Calculated properties

1. Ge(111), with one Cl on each top Ge atom, after adsorbing 9.6 Cl per nm², reaction Cl(g) → Cl(surface), 1.25 nm² cell: RPBE//r2SCAN+rVV10 (remark: r2SCAN+rVV10 missed its lab check on metals; a rebuilt layer, which a real surface needn't reach) ΔEr averaged over coverage from 0 to this value -2.24 eV
2. clean (110) surface of rutile-phase GeO₂ following HBr adsorption to a coverage of 0.9 molecules/nm², reaction HBr(g) → HBr(surface, split or whole), 1.07 nm² cell: r2SCAN+rVV10 (remark: not checked against measurements; sensitive to the slab's thickness) ΔEr averaged over coverage from 0 to this value -1.91 eV
3. initially bare GaAs(110), after adsorbing 0.7 O per nm², reaction 1/2 O2(g) → O(surface), 1.35 nm² cell: r2SCAN+rVV10 (remark: this method missed its lab check on metals; a rebuilt layer, which a real surface needn't reach) ΔEr averaged over coverage from 0 to this value -1.73 eV
4. Ru(101̄0) slab, initially bare, with S surface coverage of 2.2 atoms per square nanometre, reaction 1/2 S2(g) → S(surface), 0.92 nm² cell: RPBE//r2SCAN+rVV10 (remark: r2SCAN+rVV10 missed its lab check; r2SCAN+rVV10's magnetism here may be an artefact) ΔEr averaged over coverage from 0 to this value -3.01 eV, average reaction energy from 1.1 per nm² to this coverage -3.00 eV
5. rearranged form of fluorinated α-Al2O3(1-102), with terminal F and bridging F, after adsorbing 3.3 HF per nm², reaction HF(g) → HF(surface, split or whole), 1.22 nm² cell: rev-vdW-DF2//r2SCAN+rVV10 (remark: not checked against measurements; a rebuilt layer, which a real surface needn't reach) ΔEr averaged over coverage from 0 to this value -1.45 eV, average reaction energy from 1.6 per nm² to this coverage -1.48 eV
6. hydroxylated monoclinic ZrO₂(001) surface bearing 7.5 bridging OH/nm², after 5.6 OH/nm² were substituted by Cl, reaction OH(surface) + 1/2 Cl2(g) → Cl(surface) + 1/2 O2(g) + 1/2 H2(g), 1.07 nm² cell: HSE06//r2SCAN+rVV10 (remark: not checked against measurements) ΔEr averaged over coverage from 0 to this value 1.71 eV
7. Pd(100) slab, initially bare, with Cl surface coverage of 0.8 atoms per square nanometre, reaction Cl(g) → Cl(surface), 1.21 nm² cell: rev-vdW-DF2//r2SCAN+rVV10 (remark: r2SCAN+rVV10 missed its lab check; its electronic state is in doubt; r2SCAN+rVV10's magnetism here may be an artefact) ΔEr averaged over coverage from 0 to this value -3.50 eV
8. GaN(10-10), with one OH on each top Ga and one H on each top N, after replacing 6.1 OH per nm² by F, reaction OH(surface) + 1/2 F2(g) → F(surface) + 1/2 O2(g) + 1/2 H2(g), 0.99 nm² cell: HSE06//r2SCAN+rVV10 (remark: not checked against measurements) ΔEr averaged over coverage from 0 to this value -0.57 eV
9. 4H-SiC(0001)–H (one H per topmost Si) after Br substitution at 6.1 sites per nm², reaction H(surface) + HBr(g) → Br(surface) + H2(g), 0.98 nm² cell: rev-vdW-DF2//r2SCAN+rVV10 (remark: r2SCAN+rVV10 missed its lab check on metals; on the hexagonally stacked one of this polytype's two terraces) ΔEr averaged over coverage from 0 to this value -0.71 eV, average reaction energy from 3.1 per nm² to this coverage -0.50 eV
10. bixbyite-type Y₂O₃(111) prehydroxylated with 3.1 OH/nm² in bridge sites, after uptake of 0.5 HCl/nm², reaction HCl(g) → HCl(surface, split or whole), 1.94 nm² cell: rev-vdW-DF2//r2SCAN+rVV10 (remark: not checked against measurements) ΔEr averaged over coverage from 0 to this value -2.66 eV
11. initially bare Rh(111), after adsorbing 12.1 S per nm², reaction H2S(g) → S(surface) + H2(g), 0.75 nm² cell: r2SCAN+rVV10 (remark: this method missed its lab check; a rebuilt layer, which a real surface needn't reach; r2SCAN+rVV10's magnetism here may be an artefact) ΔEr averaged over coverage from 0 to this value -1.43 eV
12. Ag(111) slab, initially bare, with N surface coverage of 4.6 atoms per square nanometre, reaction 1/2 N2(g) → N(surface), 0.86 nm² cell: RPBE//r2SCAN+rVV10 (remark: r2SCAN+rVV10 missed its lab check; a rebuilt layer, which a real surface needn't reach) ΔEr averaged over coverage from 0 to this value 3.14 eV, average reaction energy from 3.5 per nm² to this coverage 2.91 eV
13. clean (2×2) adatom-reconstructed Si(111) surface, with rest atoms, after uptake of 1.3 F atoms/nm², reaction HF(g) → F(surface) + 1/2 H2(g), 1.53 nm² cell: RPBE//r2SCAN+rVV10 (remark: r2SCAN+rVV10 missed its lab check on metals) ΔEr averaged over coverage from 0 to this value -1.66 eV
14. initially bare tetragonal SrTiO3(001), TiO2-ended, after replacing 0.8 O per nm² by 2 Cl each, reaction O(surface) + Cl2(g) → 2 Cl(surface) + 1/2 O2(g), 1.21 nm² cell: RPBE//r2SCAN+rVV10 (remark: not checked against measurements) ΔEr averaged over coverage from 0 to this value -0.98 eV
15. rearranged form of bare C54-TiSi2(001), after adsorbing 11.5 Br per nm², reaction HBr(g) → Br(surface) + 1/2 H2(g), 1.57 nm² cell: RPBE//r2SCAN+rVV10 (remark: not checked against measurements; a rebuilt layer, which a real surface needn't reach) ΔEr averaged over coverage from 0 to this value -0.80 eV
16. InP(110) surface carrying 1.4 adsorbed bromine atoms per nm², with no adsorbates beforehand, reaction HBr(g) → Br(surface) + 1/2 H2(g), 1.47 nm² cell: rev-vdW-DF2//r2SCAN+rVV10 (remark: r2SCAN+rVV10 missed its lab check on metals) ΔEr averaged over coverage from 0 to this value -0.90 eV
17. 5.8 HF nm⁻² on initially bare hexagonal La₂O₃(0001), reaction HF(g) → HF(surface, split or whole), 1.20 nm² cell: HSE06//r2SCAN+rVV10 (remark: not checked against measurements; a rebuilt layer, which a real surface needn't reach) ΔEr averaged over coverage from 0 to this value -2.46 eV, average reaction energy from 3.3 per nm² to this coverage -2.52 eV